First-principles data

- a free-standing (001) film of 10 cation layers cut from rutile (P42/mnm) TiO2, 2×2 cell, with 8 HF taken up on each face per 84 Å² cell: r2SCAN+rVV10 (remark: not checked against measurements) abs. IP polar displacement, cations vs. anions, film center 0.025 angstrom, out-of-plane cation–anion polar displacement magnitude δ⊥ at the film center 0.000 angstrom